Calculated properties

formula, symmetry, method, bulk modulus [GPa]
tetragonal In₂Ru₄Lu₃Y₃, I4/mmm, PET-MAD-S 1.6 (machine-learned potential), 89
tetragonal Na₄Rb₃CsSe₂Te₂, I4mm, PET-MAD-S 1.6 (machine-learned potential), 19
In2Al3As3Bi2, Imm2, PBEsol, 53
cubic PdPt₆Mg, Fm3̄m, SG4, 247
hexagonal Lu₂RbCsO₄, P6̄m2, MACE-MPA-0 (machine-learned potential), 86
orthorhombic CdLiCsTeSe, C222₁, SOGGA, 22
orthorhombic Al₂GaP₂As, Imm2, PBEsol, 81
hexagonal InZnHf, P6₃/mmc, MACE-MPA-0 (machine-learned potential), 95
rhombohedral Sc₂MgN, R3̄m, PBEsol, 79
orthorhombic MgCa₄Te₄S, Immm, PBEsol, 45
orthorhombic AlGa₂As₃, C222, PBEsol, 70
cubic SnIrMnTi, F4̄3m, MACE-MPA-0 (machine-learned potential), 142
tetragonal Ni₄AuPdRh₂Ge₄, I4mm, PBEsol, 197
trigonal Lu₃C₂, P3̄m1, HSE06, 62
RbAg3Se2, P-3m1, PBEsol, 13
hexagonal Y₄C₂SbAs, P6̄m2, PBEsol, 95
tetragonal Al₂GaTl₂N₅, I4̄m2, PET-OMAD-S+D3(BJ) (machine-learned potential), 160
hexagonal Au₂ScMgSi₂, P6̄m2, PBEsol, 114
NbW2Pt3, P4/mmm, PBEsol, 299
rhombohedral Mg₃Ba₃SbAs₂H₃, R3, PBEsol, 39
cubic Sc₃CdO, Pm3̄m, MACE-MPA-0 (machine-learned potential), 93
hexagonal Ag₆Mg₄SrBa, P6/mmm, WC, 53
rhombohedral Ga₅P₄As, R3m, SevenNet-0 (machine-learned potential), 70
tetragonal Ti₄Zr₄Si₃Ge, I4mm, PBEsol, 140
CsLi2ScBr6, R-3, PBEsol, 14
PdCu2Al, P4/mmm, PBEsol, 166
monoclinic BiAl₂AsTe₄, P2/m, PBEsol, 52
trigonal FeRbO₆Cl, P312, MACE-MPA-0 (machine-learned potential), 46
monoclinic MoHfS₄, Pm, HSE06+D3(BJ), 58
tetragonal LiBSe₂, I4̄2d, SOGGA11, 65
LiNa2BiBr6, R3, PBEsol, 11
monoclinic Bi₂RbTlS₄, C2, PBEsol, 19